O4-type LCO; r²SCAN+U; ⁷Li quadrupolar coupling constant 0.311 MHz
rhombohedral lithium aluminum molybdate (LiAlMo₂O₈) [R3̄, rhombohedral]; r²SCAN+U; ⁷Li quadrupolar coupling constant 0.549 MHz